Cd5S3Te2 (R3m); r2SCAN meta-GGA (remark: doubtful: the gap is so narrow that the bands may be inverted); effective mass of electrons 0.10 mₑ
LaH<sub>2</sub>I (R-3m), atomically thin sheet, number of layers: 2; DFT-LDA; effective mass of electrons 1.45 mₑ
WMoS<sub>4</sub> (Pc), atomically thin sheet, 1 ML; r2SCAN+D3(BJ); effective mass of electrons 0.39 mₑ
CaAlAsO (P6<sub>3</sub>mc); r2SCAN+D3(BJ); effective mass of electrons 0.32 mₑ